Computed values

formula & symmetry & functional & remark & cell volume per atom [Å^3/atom] \\
\hline
BaIrCoB2 & I-4m2 & GGA-PBEsol & doubtful: it relaxed to a cell whose proportions differ from the given one's by over 8% & 16.0 \\